DFT-r2SCAN run on hexagonal BaPa2O6 (P63/mcm) finished: heat of formation = -3.69 eV per atom
DFT-r2SCAN run on triclinic CuMg(CO3)2 (P-1) finished: net spin moment = 0.10 μB per atom
DFT-PBE run on rhombohedral RbTbTe2 (R-3m) finished: heat of formation = -1.40 eV per atom
DFT-HSE06 run on RbCrCl3 (Cmcm) finished: theoretical smallest valence-to-conduction band separation at the same k-point = 3.11 eV, density ρ = 2.91 g/cm^3
DFT-r2SCAN run on tetragonal NiBe5B (P4/mmm) finished: heat of formation = -0.13 eV per atom
DFT-r2SCAN run on rhombohedral lanthanum metaborate (R3) finished: modulus of elasticity in shear = 107 GPa, Young's modulus = 265 GPa
r2SCAN+rVV10 run on monoclinic NaInCl2F2 (P2/c) finished: mean atomic volume = 18.8 Å³/atom
DFT-PBE run on trigonal Ni2Ga3 (P-3m1) finished: heat of formation = -0.41 eV per atom